Simulation summary

crystal & space group & method & CIELAB lightness & CIE a* & CIELAB b* & CIE 1976 a,b chroma \\
\hline
TiV3Fe4 & P4/mmm & r2SCAN meta-GGA & 74 & 3 & -4 & 5 \\